DFT results

crystal  system  functional  remark  O 1s binding energy relative to the average for oxygen in the defect-free film [eV]
amorphous phase of InGaZnO4 (3 K/ps quench)  O atom (neighbours Ga at 1.80 Å (which has 4 O), Zn at 1.92 Å (4 O), In at 2.09 Å (6 O)), quenched, defect-free, sample ID 2  r²SCAN ΔSCF  not checked against measurements; a learned potential made the glass  -0.12